{"formula": "BeSiCS", "case": "nanosheet", "xc": "LDA (VWN)", "theoretical E_g (direct) [eV]": 1.749}
{"formula": "tantalum niobium nitride (TaNb3N4)", "sg": "Pmm2, No. 25", "xc": "LAK", "theoretical bandgap energy [eV]": 0.00}